orthorhombic YPd₂Si(100) surface in Pnma, No. 62, film 3.6 angstroms in thickness; HSE06 hybrid DFT (remark: doubtful: it includes the strain energy of another functional's geometry); surface energy per unit area 1.58 J m⁻²